Calculated properties

crystal, symmetry, case, theory, remark, result
Pb2HgSTe2, P3m1, -, RPBE, -, orientationally averaged effective hole mass (harmonic average) 0.183 m_0
Cu2ClBr, P3m1, +0.8% biaxial strain in the (0001) plane, DFT (PBE), -, orientationally averaged effective hole mass (harmonic average) 0.650 m_0; strain energy E_s 0.456 meV per atom; mean in-plane stress (negative in compression) 0.520 GPa
cubic perovskite CsCaBr3, -, -, DFT-LDA, doubtful, orientationally averaged effective hole mass (harmonic average) 1.157 m_0
WSSe, P-6m2, -, SCAN, -, orientationally averaged effective hole mass (harmonic average) 0.694 m_0
Mg3Y2As4, P-43m, under biaxial strain of -0.75% in the (001) plane, mBJ, -, orientationally averaged effective hole mass (harmonic average) 0.598 m_0
K2PdF6, Fm-3m, -, DFT-LDA, doubtful, orientationally averaged effective hole mass (harmonic average) 3.945 m_0
Y3ScO6, R3, -, DFT (PBEsol), doubtful, orientationally averaged effective hole mass (harmonic average) 2.801 m_0
HfZr2SiO8, I-4, -, GLLB-SC, doubtful, orientationally averaged effective hole mass (harmonic average) 2.826 m_0
ScAlO3, R32, -, DFT (PBEsol), doubtful, orientationally averaged effective hole mass (harmonic average) 1.773 m_0
YScGa2O6, P-3m1, -, DFT (r2SCAN), -, orientationally averaged effective hole mass (harmonic average) 1.191 m_0
ordered AlTa0.5Nb0.5O4, Cm, under biaxial strain of -2% in the (010) plane, DFT (PBE), -, orientationally averaged effective hole mass (harmonic average) 2.801 m_0; strain energy E_s 11.76 meV per atom; mean in-plane stress (negative in compression) -7.773 GPa
Sc2AlN3, P-3m1, -1.2% axial strain in the [0001] direction, DFT (PBE), -, orientationally averaged effective hole mass (harmonic average) 0.429 m_0; strain energy E_s 2.133 meV per atom; stress along the uniaxial loading direction (positive for tension) -5.228 GPa
NaHZr2O5, Cm, -, BLYP, -, orientationally averaged effective hole mass (harmonic average) 1.681 m_0
KLaSiS4, P21/m, "(001)-plane biaxial strain: +2.4%, cell clamped out of plane", vdW-DF-C09, doubtful, orientationally averaged effective hole mass (harmonic average) 0.677 m_0
Hf3SnO8, P-4m2, -, DFT (PBEsol), doubtful, orientationally averaged effective hole mass (harmonic average) 1.673 m_0
TiGe2S2O4, P1, -, DFT (PBEsol), doubtful, orientationally averaged effective hole mass (harmonic average) 4.084 m_0